Computed values

MnV2F12 (space group No. 4) / r²SCAN+U+rVV10 (remark: the magnetic order is undecided) / net spin moment: 0.33 Bohr magnetons per atom
CdZn2Se3 (space group No. 9) / r²SCAN+rVV10 / bulk elastic modulus: 63 GPa
CaLaTaO4F2 (space group No. 2) / HSEsol / calculated energy band gap: 5.93 eV
HgAu7TcSb7F48 (space group P1) / r²SCAN+rVV10 (remark: the magnetic order is undecided) / net spin moment: 0.05 Bohr magnetons per atom